hydroxylated m-HfO2(-111) (2.3 terminal OH/nm², 2.3 bridging OH/nm²), reaction Hf(NMe2)4 → Hf(NMe2)3* + NMe2* (Hf(NMe2)4 = tetrakis(dimethylamido)hafnium) at a full inhibitor layer of (dimethylamino)trimethylsilane (bound by SiMe3(NMe2) + H* → SiC3H9* + C2H7N; 3.1 per nm²), cell footprint 1.31 nm², gas pressure set to 10 Pa; transition-state theory on r2SCAN+rVV10 (remark: not checked against measurements; from a constrained structure, not a true saddle; the final products' energy is unknown; with estimated vibrations); base-10 logarithm of the per-site net rate in s⁻¹ at 150 °C, assuming no competing reactions -55.6; base-10 logarithm of the per-site net rate in s⁻¹ at 250 °C, assuming no competing reactions -46.7; base-10 logarithm of the per-site net rate in s⁻¹ at 350 °C, assuming no competing reactions -40.6
TiN(111), with a full layer of O in the places of the next N, and H on one O in three, carrying the product of O-H* + RuCpEt(CO)2 → O-RuEt(CO)2* + CpH, reaction RuEt(CO)2* + H2 → RuH(CO)2* + C2H6, 0.93 nm² surface unit cell; optB88-vdW//r2SCAN+rVV10 (remark: not checked against measurements; the precursor's own reaction is doubtful); ΔE_rxn (separated reactants → adsorbed products) 0.88 eV; energy of the separated products relative to the separated reactants 1.26 eV; desorption energy E_des of the gas-phase product 0.38 eV